Computed values

The (211) surface of Co2GaSn (Fm-3m) was studied in DFT-r2SCAN, where its E<sub>vac</sub> − E<sub>F</sub> equals 4.60 eV.
Within r²SCAN+rVV10, a (001)-oriented orthorhombic Bi<sub>4</sub>In<sub>4</sub>Ba<sub>3</sub> surface (#71) is found to have an E<sub>vac</sub> − E<sub>F</sub> of 3.46 eV.
a (100)-oriented orthorhombic Ga<sub>8</sub>Ag<sub>3</sub>Ca<sub>3</sub> surface (#71) was studied in DFT-r2SCAN, where its E<sub>vac</sub> − E<sub>F</sub> equals 3.99 eV.
a (10-10)-oriented hexagonal In<sub>2</sub>SrP<sub>2</sub> surface (#194) was studied in DFT-r2SCAN, where its E<sub>vac</sub> − E<sub>F</sub> equals 3.24 eV.
a (210)-oriented tetragonal Sc<sub>3</sub>Si surface (#86) was studied in DFT-r2SCAN, where its E<sub>vac</sub> − E<sub>F</sub> equals 3.18 eV.
The (10-10) surface of TiReSi (P-62m) was studied in DFT-r2SCAN, where its E<sub>vac</sub> − E<sub>F</sub> equals 4.44 eV.
The (100) surface of V3Si2 (P4/mbm) was studied in DFT-PBEsol, where its E<sub>vac</sub> − E<sub>F</sub> equals 4.10 eV.
Within DFT-r2SCAN, a (100)-oriented monoclinic Sc<sub>6</sub>CN<sub>2</sub> surface (#12) is found to have an E<sub>vac</sub> − E<sub>F</sub> of 2.69 eV.
Within DFT-r2SCAN, a (251)-oriented orthorhombic V<sub>2</sub>Nb<sub>4</sub>Si<sub>5</sub> surface (#72) is found to have an E<sub>vac</sub> − E<sub>F</sub> of 4.22 eV.
Within DFT-r2SCAN, the (113) surface of La3Co2Al3 (Cmcm) is found to have an E<sub>vac</sub> − E<sub>F</sub> of 2.98 eV.
Within DFT-r2SCAN, a (11-21)-oriented trigonal Ti<sub>6</sub>N surface (#162) is found to have an E<sub>vac</sub> − E<sub>F</sub> of 4.01 eV.
Within DFT-r2SCAN, the (010) surface of Ca2Ni7P4 (Pmn21) (no spin) is found to have an E<sub>vac</sub> − E<sub>F</sub> of 3.04 eV.
Within DFT-r2SCAN, the (151) surface of Nd3Ni2Sn7 (Cmmm) (no spin) is found to have an E<sub>vac</sub> − E<sub>F</sub> of 3.93 eV.
Within DFT-r2SCAN, the (111) surface of RuGa3 (P42/mnm) is found to have an E<sub>vac</sub> − E<sub>F</sub> of 4.36 eV.
Within r²SCAN+rVV10, a (010)-oriented orthorhombic Zr<sub>3</sub>CBi surface (#63) is found to have an E<sub>vac</sub> − E<sub>F</sub> of 4.18 eV.
Within r²SCAN+rVV10, the (100) surface of SiS (Pnma) is found to have an E<sub>vac</sub> − E<sub>F</sub> of 4.01 eV.
Within r²SCAN+rVV10, a (01-15)-oriented rhombohedral Ti<sub>3</sub>N<sub>2</sub> surface (#167) is found to have an E<sub>vac</sub> − E<sub>F</sub> of 3.29 eV.
Within DFT-r2SCAN, a (32-51)-oriented rhombohedral Au<sub>12</sub>Cu<sub>6</sub>Li surface (#148) is found to have an E<sub>vac</sub> − E<sub>F</sub> of 4.91 eV.
Within DFT-r2SCAN, a (021)-oriented orthorhombic PtGd<sub>3</sub> surface (#62) is found to have an E<sub>vac</sub> − E<sub>F</sub> of 3.25 eV.
Within r²SCAN+D4, a (0001)-oriented rhombohedral Sc<sub>2</sub>BiI<sub>2</sub> surface (#166) is found to have an E<sub>vac</sub> − E<sub>F</sub> of 3.63 eV.
Within r²SCAN+D4, the (010) surface of Nd2Te5 (Cmcm) is found to have an E<sub>vac</sub> − E<sub>F</sub> of 5.06 eV.
Within DFT-r2SCAN, a (101)-oriented orthorhombic Cu<sub>5</sub>Pd<sub>5</sub>Sm<sub>2</sub> surface (#47) is found to have an E<sub>vac</sub> − E<sub>F</sub> of 3.87 eV.
a (114)-oriented tetragonal VHfGe surface (#139) was studied in DFT-r2SCAN, where its E<sub>vac</sub> − E<sub>F</sub> equals 4.00 eV.
Within DFT-r2SCAN, a (116)-oriented tetragonal Ir<sub>3</sub>MoTi<sub>4</sub> surface (#139) is found to have an E<sub>vac</sub> − E<sub>F</sub> of 4.23 eV.
a (100)-oriented orthorhombic CuZrSi surface (#62) was studied in DFT-r2SCAN, where its E<sub>vac</sub> − E<sub>F</sub> equals 3.79 eV.
a (100)-oriented orthorhombic Ta<sub>2</sub>ZrB<sub>4</sub> surface (#71) was studied in DFT-r2SCAN, where its E<sub>vac</sub> − E<sub>F</sub> equals 4.01 eV.
Within DFT-r2SCAN, a (11-26)-oriented rhombohedral Cu<sub>3</sub>CaSe<sub>3</sub> surface (#148) is found to have an E<sub>vac</sub> − E<sub>F</sub> of 5.20 eV.
The (001) surface of YCo2Ge2 (I4/mmm) was studied in DFT-r2SCAN, where its E<sub>vac</sub> − E<sub>F</sub> equals 2.86 eV.
a (210)-oriented orthorhombic RhTbAs surface (#62) was studied in DFT-r2SCAN, where its E<sub>vac</sub> − E<sub>F</sub> equals 3.87 eV.
Within r²SCAN+rVV10, a (105)-oriented tetragonal Ru<sub>5</sub>TaSc<sub>4</sub> surface (#123) is found to have an E<sub>vac</sub> − E<sub>F</sub> of 4.24 eV.
The (31-1) surface of Mg2NiGe2 (C2/m) (no spin) was studied in DFT-r2SCAN, where its E<sub>vac</sub> − E<sub>F</sub> equals 4.05 eV.
a (001)-oriented tetragonal CdPt<sub>5</sub>As surface (#123) was studied in DFT-r2SCAN, where its E<sub>vac</sub> − E<sub>F</sub> equals 5.27 eV.